Computed values

We ran r²SCAN on strontium mercury neptunium oxide (Sr2HgNpO6) (space group No. 12) and found that its electron effective mass along b is 1.3 m₀, its electron effective mass at 2° from the c axis is 1.3 m₀ and its effective mass of conduction electrons along a direction inclined 2° to the reciprocal lattice vector a* is 6.0 m₀.
We ran r²SCAN on LaYRu2Zn intermetallic (space group No. 44) and found that its CIELAB lightness L* is 77, its CIELAB a* (+ red, − green) is 2, its b* value is -2 and its chroma (C*_ab) is 3.